When the (001) surface of tetragonal O12Sn5Ti (space group P-421m) is calculated with DFT (r2SCAN), the surface energy is 1.71 J/m2.

We ran DFT (r2SCAN) on the (110) surface of tetragonal BBeGaO4 (space group I-4) and found that its surface energy is 1.50 J/m2.

We ran DFT (r2SCAN) on the (010) surface of monoclinic O4SbY (space group P2/c) and found that its surface energy is 1.04 J/m2.

We ran r2SCAN+rVV10 on the (001) surface of orthorhombic GaSbTe (space group Pnma) and found that its surface energy is 0.43 J/m2.

We ran DFT (r2SCAN) on the (01-12) surface of AlGe2Si2As (space group P3m1) (remark: may be polar) and found that its surface energy is 1.32 J/m2.

We ran r2SCAN+rVV10 on the (121) surface of Ag2MgSiS4 (space group I-4) and found that its surface energy is 0.65 J/m2.

When the (110) surface of AgScSe2 (space group Fd-3m) is calculated with DFT (r2SCAN), the surface energy is 0.52 J/m2.

When the (001) surface of BC2P (space group Pna21) is calculated with DFT (r2SCAN), the surface energy is 2.93 J/m2.

We ran DFT (r2SCAN) on the (2-1-12) surface of trigonal LaO6PtTa (space group P312) and found that its surface energy is 1.26 J/m2.

We ran DFT (r2SCAN) on the (11-21) surface of hexagonal N6Ta5 (space group P63/mcm) and found that its surface energy is 2.34 J/m2.

We ran DFT (r2SCAN) on the (20-21) surface of hexagonal CaO2Zr (space group P63/mmc) (remark: may be polar) and found that its surface energy is 1.39 J/m2.

When the (001) surface of monoclinic Cd2SSe3 (space group P21) is calculated with DFT (r2SCAN), the surface energy is 0.27 J/m2.